Calculated properties

Formula & Case & Functional & Remark & Ionic polarization calculated from formal charges [μC/cm2] \\
\hline
anatase TiO$_2$ supercell of 16 formula units with 1 Ti replaced by La and 1 Li added interstitially & minimum-energy configuration among those examined, symmetry P1, at zero applied stress, ideal anatase axes ordered a ≤ b & DFT-LDA & not checked against measurements; the cell is polar, so this may be a frozen ferroelectric's response; includes local shifts around the defects & 3.3 \\
perovskite CaTiO3 with 4 La for Ca and 4 Sc for Ti in 8 formula units & one quasi-random cell, stress-free, space group P1, pseudocubic axes a ≤ b ≤ c & GGA-PBEsol & not checked against measurements; the perovskite cell's tilts and polarity may come from its cation order; the cell is polar, so this may be a frozen ferroelectric's response; includes local shifts around the defects & 6.2 \\
rutile cell of 16 TiO$_2$ formula units with substitution of 1 Y for Ti and 1 Cl for O & minimum-energy configuration among those examined, no residual stress, sp. gr. Cm, rutile parent-cell axes (a ≤ b) & DFT-LDA & not checked against measurements; the rutile cell can't hold a distortion that may lower it; the cell is polar, so this may be a frozen ferroelectric's response; its symmetry isn't settled; undoped rutile TiO2 comes out much too soft; includes local shifts around the defects & 20.6 \\
Ba/Zr co-doped SrTiO$_3$ perovskite (1 Ba replacing Sr and 1 Zr replacing Ti per 8 f.u.) & one quasi-random cell, stress-free, space group R3, pseudocubic axes a ≤ b ≤ c & GGA-PBEsol & not checked against measurements; the cell is polar, so this may be a frozen ferroelectric's response; omits the quantum motion that keeps real SrTiO3 non-polar; includes local shifts around the defects & 18.7 \\
BaZrO$_3$ (perovskite, 8 f.u.) with 1 Bi-for-Ba and 1 Li-for-Ba substitutions & lowest-energy config. found, stress = 0, SG P4mm, pseudocubic a ≤ b ≤ c & DFT-LDA & not checked against measurements; the cell is polar, so this may be a frozen ferroelectric's response; includes local shifts around the defects & 22.6 \\
Na/Ta co-doped CaTiO$_3$ perovskite (2 Na replacing Ca and 2 Ta replacing Ti per 8 f.u.) & single SQS, zero stress, space group P1, pseudocubic axes with a ≤ b ≤ c & DFT-LDA & not checked against measurements; the perovskite cell's tilts and polarity may come from its cation order; the cell is polar, so this may be a frozen ferroelectric's response; includes local shifts around the defects & 13.4 \\
Bi/Sc co-doped CaTiO$_3$ perovskite (4 Bi replacing Ca and 4 Sc replacing Ti per 8 f.u.) & one SQS realization, cell and ions fully relaxed at 0 GPa, Cc, axes a$_{pc}$ ≤ b$_{pc}$ ≤ c$_{pc}$ & DFT-LDA & not checked against measurements; the perovskite cell's tilts and polarity may come from its cation order; the cell is polar, so this may be a frozen ferroelectric's response; includes local shifts around the defects & 48.3 \\
perovskite superlattice with BaTiO$_3$ and BaZrO$_3$ layered parallel to the (110) plane & 2 and 2 cation planes in turn, stress-free, space group Pma2, pseudocubic axes a ≤ b & GGA-PBEsol & not checked against measurements; the cell is polar, so this may be a frozen ferroelectric's response & 15.7 \\
a (110) superlattice of perovskite BaTiO3 and BaSnO3 & 2 and 2 cation planes in turn, stress-free, space group Pma2, pseudocubic axes a ≤ b & DFT-LDA & not checked against measurements; the cell is polar, so this may be a frozen ferroelectric's response & 11.1 \\
anatase TiO$_2$ co-doped with 4 Zn and 8 Sb on Ti sites per 12 formula units & lowest-energy ordering found, mechanically free, monoclinic Cm, ideal anatase axes chosen so that a ≤ b & DFT-LDA & not checked against measurements; includes local shifts around the defects & 2.1 \\
La/Sc co-doped BaTiO$_3$ perovskite (2 La replacing Ba and 2 Sc replacing Ti per 8 f.u.) & Cm (No. 8), single SQS cell at zero stress, a ≤ b ≤ c in the pseudocubic setting & r2SCAN+rVV10 & not checked against measurements; the cell is polar, so this may be a frozen ferroelectric's response; includes local shifts around the defects & 21.1 \\
anatase TiO$_2$ co-doped with 1 Er and 1 Ta on Ti sites per 16 formula units & minimum-energy configuration among those examined, symmetry P1, at zero applied stress, ideal anatase axes ordered a ≤ b & DFT-LDA & not checked against measurements; the cell is polar, so this may be a frozen ferroelectric's response; includes local shifts around the defects & 1.6 \\
Zr-alloyed PbTiO$_3$ perovskite with 6 Zr on the Ti sublattice per 8 formula units & one SQS realization, cell and ions fully relaxed at 0 GPa, Cc, axes a$_{pc}$ ≤ b$_{pc}$ ≤ c$_{pc}$ & r2SCAN+rVV10 & not checked against measurements; the cell is polar, so this may be a frozen ferroelectric's response; includes local shifts around the defects & 43.3 \\
perovskite SrZrO3 with 1 Al for Zr and 1 F for O in 8 formula units & lowest arrangement found, stress-free, space group P1, pseudocubic axes a ≤ b ≤ c & r2SCAN+rVV10 & not checked against measurements; the cell is polar, so this may be a frozen ferroelectric's response; includes local shifts around the defects & 2.6 \\
a (110) superlattice of perovskite SrTiO3 and SrZrO3 & 3 and 1 cation planes in turn, stress-free, space group P21, pseudocubic axes a ≤ b & r2SCAN+rVV10 & not checked against measurements; the cell is polar, so this may be a frozen ferroelectric's response; omits the quantum motion that keeps real SrTiO3 non-polar & 15.4 \\
B/F co-substituted anatase TiO$_2$ with 1 B on the Ti sublattice and 1 F on the O sublattice per 16 f.u. & minimum-energy configuration among those examined, symmetry P1, at zero applied stress, ideal anatase axes ordered a ≤ b & r2SCAN+rVV10 & not checked against measurements; the cell is polar, so this may be a frozen ferroelectric's response; includes local shifts around the defects & 11.2 \\
Pb-alloyed BaTiO$_3$ perovskite with 6 Pb on the Ba sublattice per 8 formula units & single SQS, zero stress, space group P4mm, pseudocubic axes a ≤ b ≤ c & DFT-LDA & not checked against measurements; the cell is polar, so this may be a frozen ferroelectric's response; includes local shifts around the defects & 40.6 \\